Computed values

Crystal; Space group; Case; Method; Remark; Result
La4ZrPb3O4; I4mm, tetragonal; -; r2SCAN; -; density of states within about 0.4 eV of the Fermi level 0.345 states/eV per atom
MgRuIrSn; Imm2, orthorhombic; -; HSE06; -; density of states within about 0.4 eV of the Fermi level 0.243 states/eV per atom
B2 MgSc; Pm-3m; -; SCAN; -; density of states within about 0.4 eV of the Fermi level 1.017 states/eV per atom
Ba2Sr2Mg4SiGe3; I4mm; -; r2SCAN; -; "density of states within about 0.4 eV of the Fermi level 0.092 states/eV per atom; highest zone-centre vibration of the computed cell 284.3 cm⁻¹; energy of mixing from BaSrMg2Si2 and BaSrMg2Ge2 in the P4mm structure -0.412 meV/atom"
LaZrGe; Fmmm; -; HSE12s; -; density of states within about 0.4 eV of the Fermi level 1.114 states/eV per atom
germanium ditelluride (GeTe2); P-3m1, trigonal; -; WC; -; density of states within about 0.4 eV of the Fermi level 0.606 states/eV per atom
Co2Pt8ZnCd; I4/mmm, tetragonal; 15 GPa; HSE06; -; "density of states within about 0.4 eV of the Fermi level 0.345 states/eV per atom; spin polarisation near the Fermi level -4.22 %; largest spin moment on one atom 2.387 μB"
Hf2Ti3NbN6; P-3m1, trigonal; -; r2SCAN+rVV10; -; density of states within about 0.4 eV of the Fermi level 0.400 states/eV per atom
silicon (Si); Cmmm, orthorhombic; -; SG4; -; "density of states within about 0.4 eV of the Fermi level 0.364 states/eV per atom; highest zone-centre vibration of the computed cell 355.6 cm⁻¹"
YOs2Si2; I4/mmm, tetragonal; -; PBEsol; -; "density of states within about 0.4 eV of the Fermi level 0.567 states/eV per atom; shear modulus (Hill average) 89.43 GPa; Young's modulus (Hill average) 230.9 GPa; elastic constant C11 301.7 GPa; elastic constant C12 110.3 GPa; elastic constant C13 139.6 GPa"
VMo3Cu4Al4; I4mm, tetragonal; 8 GPa; HSE06; -; density of states within about 0.4 eV of the Fermi level 0.319 states/eV per atom
MnCuPtAu; Pmmm, orthorhombic; -; PBEsol+SOC; -; "density of states within about 0.4 eV of the Fermi level 0.303 states/eV per atom; largest spin moment on one atom 3.883 μB; largest orbital moment on one atom, in size 0.022 μB"
Cu2AgNi3O6; C2/m, monoclinic; -; r2SCAN; doubtful; "density of states within about 0.4 eV of the Fermi level 0.144 states/eV per atom; spin polarisation near the Fermi level 64.88 %; highest zone-centre vibration of the computed cell 524.5 cm⁻¹; largest spin moment on one atom 1.560 μB"
Ba2SrAu3O6; C2/m; -; r2SCAN+D3(BJ)-ATM; -; "density of states within about 0.4 eV of the Fermi level 1.110 states/eV per atom; energy of mixing from BaAuO2 and SrAuO2 in the R-3m structure 1.506 meV/atom"
CuInSi2O6; R32, rhombohedral; -; PBEsol; -; "density of states within about 0.4 eV of the Fermi level 0.568 states/eV per atom; shear modulus (Hill average) 96.16 GPa; Young's modulus (Hill average) 255.1 GPa; highest zone-centre vibration of the computed cell 803.7 cm⁻¹; Poisson's ratio (Hill average) 0.326; longitudinal speed of sound in a polycrystal 7.730 km/s"
PtCu3; Pm-3m; -; LDA; -; density of states within about 0.4 eV of the Fermi level 0.482 states/eV per atom
CsCl-type lithium auride; Pm-3m, cubic; superlattice period 1 + 1; vdW-DF2; -; density of states within about 0.4 eV of the Fermi level 0.225 states/eV per atom
Ba2Sr2InGa3Al4; I4mm, tetragonal; strained +3% in shear between [110] and [001]; rev-vdW-DF2; -; density of states within about 0.4 eV of the Fermi level 0.366 states/eV per atom
Ta4MoW; Cmmm, orthorhombic; -; PBEsol; -; "density of states within about 0.4 eV of the Fermi level 0.927 states/eV per atom; shear modulus (Hill average) 73.62 GPa; Young's modulus (Hill average) 199.9 GPa; highest zone-centre vibration of the computed cell 221.4 cm⁻¹; energy of mixing from Ta5W and Mo5W in the Cmmm structure -32.80 meV/atom; Poisson's ratio (Hill average) 0.357"
Pt4Ag; C2/m, monoclinic; -; r2SCAN; -; density of states within about 0.4 eV of the Fermi level 1.137 states/eV per atom
1T-NbTe2; P-3m1; -; HSE06+D3(BJ); -; density of states within about 0.4 eV of the Fermi level 0.499 states/eV per atom
Ca2Pt5AuAl4; Cmmm, orthorhombic; -; HSE06; doubtful; density of states within about 0.4 eV of the Fermi level 0.243 states/eV per atom
GaAlTe2Se; Cm, monoclinic; -; PBEsol; -; "density of states within about 0.4 eV of the Fermi level 0.101 states/eV per atom; highest zone-centre vibration of the computed cell 337.5 cm⁻¹"
In2Ga2N3As; Pm, monoclinic; -; r2SCAN; -; "density of states within about 0.4 eV of the Fermi level 0.101 states/eV per atom; highest zone-centre vibration of the computed cell 569.5 cm⁻¹"